First-principles data

one adsorbed Cl atom on an Rh(111) substrate by RPBE (remark: not checked against measurements) => adsorption energy from the free atom (negative if bound) -3.040 eV